Computed values

Experiment gives unstrained Ag2SrSiS4 (tetragonal, I-42m) a band gap of 2.08 eV. According to DFT-HSE06, Ag<sub>2</sub>SrSiS<sub>4</sub> in I222 (at the lattice parameters of BaAg<sub>2</sub>SiS<sub>4</sub>) has a computed E<sub>gap</sub> of 1.84 eV.
According to DD-r2SCANH, ordered Mg<sub>0.75</sub>Cd<sub>0.25</sub>O in C2/m has a computed minimum direct energy gap of 5.673 eV.
At the MS0 level, GaAg<sub>2</sub>CaGe in I4mm shows an average volume per atom of 20.2 Å³ per atom.
According to MACE-MPA-0 (machine-learned potential), K2BiIO6 in Fm-3m (remark: without LO-TO splitting) has a highest optical phonon frequency at Γ of 641 1/cm.
According to DFT (LDA), ZrZnGa2 in P4/mmm has a density of states within about 0.2 eV of the Fermi energy of 0.259 states/eV per atom and an average electron speed at the Fermi level of 8.615 10⁵ m/s.
At the MS1 level, AlCoIrTa in R3m (-3% (110) biaxial strain) shows a net magnetic moment μ of 0.00 Bohr magnetons per atom.
According to DFT-PBEsol, HfScMg in P4/nmm has a wavenumber of the lowest-lying optical phonon at the Brillouin zone centre (negative if imaginary) of 63.25 1/cm, a phonon resistivity ρ<sub>ph</sub> perpendicular to c at T = 300 K of 27.59 uOhm cm, a phonon-limited resistivity along the c axis at 300 K of 85.78 uOhm cm, a λ of 0.418 and an electronic mean free path at T = 300 K of 7.542 nm.
According to revTPSS, PtB in P6<sub>3</sub>/mmc has a density of states within about 0.2 eV of the Fermi energy of 0.491 states/eV per atom and an average electron speed at the Fermi level of 5.410 10⁵ m/s.
According to r2SCAN+D3(BJ), TiAs2O6F2 in P-3m1 (remark: doubtful) has an electron band mass of 1.03 m_0.
At the DFT-r2SCAN level, Sn<sub>2</sub>Co in I4/mcm shows a wavenumber of the lowest-lying optical phonon at the Brillouin zone centre (negative if imaginary) of 98.63 1/cm.
According to r2SCAN+D3(BJ), Y2Cl2I3Br in P1 has a directionally averaged hole effective mass (harmonic mean) of 1.237 m_0, a frequency of the highest optical mode at Γ in the computed cell of 257.9 1/cm and an energy of mixing ΔE<sub>mix</sub> (reference states: YClBr<sub>2</sub> and YClI<sub>2</sub>, both in space group C2/m) of 1.708 meV atom⁻¹.
According to HSEsol, C49 HfSi<sub>2</sub> in Cmcm has a density of states within about 0.2 eV of the Fermi energy of 0.226 states/eV per atom.
At the DFT-HSE06 level, AlCu<sub>2</sub>Ca in P6<sub>3</sub>/mmc shows a formation energy per atom of -0.25 eV atom⁻¹.
At the DFT-PBEsol level, NiIrMnTa in Pmmm shows a formation energy per atom of -0.37 eV atom⁻¹.
At the DFT-PBEsol level, Pb2Ge3Si3 in Pm shows a polycrystalline transverse sound velocity of 2.357 km s⁻¹ and a Θ<sub>D</sub> (elastic) of 265.6 K.
According to r2SCAN+D3(BJ), Ti2WMoS2Se6 in Pmm2 (+2% biaxial strain in the (010) plane) has a cell length a of 3.389 Å, a lattice parameter b of 12.49 Å, a unit-cell edge length c of 5.971 Å, a ρ of 6.002 g/cc, a mean distance to the closest neighbouring atom of 2.502 Å and a shortest W–neighbor distance in the first coordination shell of 2.536 Å.
At the DFT-HSE06 level, Sn<sub>4</sub>AsI<sub>5</sub> in C2/m shows an average volume per atom of 38.4 Å³ per atom.
At the DFT-PBEsol level, NaRbS in P42/mmc shows a formation energy per atom of -0.94 eV atom⁻¹.
At the DFT-PBEsol level, ordered Hf<sub>0.5</sub>Zr<sub>0.5</sub>GeO<sub>4</sub> in Cm shows an average volume per atom of 12.3 Å³ per atom.
At the WC level, GaAgSSe in I2<sub>1</sub>2<sub>1</sub>2<sub>1</sub> (remark: doubtful: it includes the strain energy of another functional's geometry) shows a formation energy per atom of -0.46 eV atom⁻¹.
At the DFT-HSE06 level, CuBa<sub>2</sub>LiSb<sub>2</sub> in P-6m2 (remark: doubtful: it includes the strain energy of another functional's geometry) shows a formation energy per atom of -0.98 eV atom⁻¹.
According to r2SCAN+D4, ordered Mg<sub>0.5</sub>Zn<sub>0.5</sub>Te in P-4m2 ((001) biaxial strain, ε<sub>∥</sub> = -2.25%, ε<sub>⊥</sub> = 0) has a wavenumber of the lowest-lying optical phonon at the Brillouin zone centre (negative if imaginary) of 39.33 1/cm, a direction-averaged optical dielectric constant of 6.244, a long-wavelength index of refraction (isotropic average) of 2.499 and an extraordinary minus ordinary refractive index of -0.031.
According to DFT-PBEsol, ordered InAs<sub>0.25</sub>P<sub>0.25</sub>Sb<sub>0.5</sub> in Cm has a formation energy per atom of -0.11 eV atom⁻¹.
At the LDA+SOC level, Bi2Te3-type In<sub>2</sub>Te<sub>3</sub> in R-3m shows a density of states within about 0.2 eV of the Fermi energy of 0.336 states/eV per atom.
According to PET-OMAD-S (machine-learned potential), AlNb<sub>2</sub>TaB<sub>8</sub> in P6/mmm has an average volume per atom of 9.0 Å³ per atom.
In experiments on unstrained Al2CO (wurtzite, P63mc), the density is 3.09 g/cm³ (X-ray density). According to DFT-r2SCAN, Al<sub>2</sub>CO in I-42d (uniaxial strain ∥ [100]: -2%) has a unit-cell edge length c of 9.208 Å, a ρ of 3.068 g/cc, a mean distance to the closest neighbouring atom of 1.918 Å, a shortest Al–neighbor distance in the first coordination shell of 1.905 Å, a distance from aluminum to the furthest atom in its first coordination sphere of 1.966 Å and a mean transverse normal strain of 0.794 %.
According to DFT-r2SCAN, SnCdLi<sub>2</sub>Te<sub>4</sub> in I-42m (remark: without LO-TO splitting) has a highest optical phonon frequency at Γ of 325 1/cm.
According to DFT-PBEsol, W2Mo4C5Si in P3m1 has an average volume per atom of 10.9 Å³ per atom.
According to HSE12s, ordered In<sub>0.5</sub>Ga<sub>0.5</sub>S<sub>0.75</sub>Se<sub>0.25</sub> in Cm has a computed minimum direct energy gap of 1.891 eV.
At the LC-ωPBE level, ZnPtNbLi in F-43m shows an average volume per atom of 14.0 Å³ per atom.
At the DFT-r2SCAN level, TaHf<sub>2</sub>CN in R3m (at the lattice parameters of Hf<sub>2</sub>ZrCN) shows a resistivity ρ at 300 K of 36.2 uOhm cm.
According to MACE-MPA-0 (machine-learned potential), Au<sub>2</sub>LaGe<sub>2</sub> in I4/mmm has an average volume per atom of 21.4 Å³ per atom.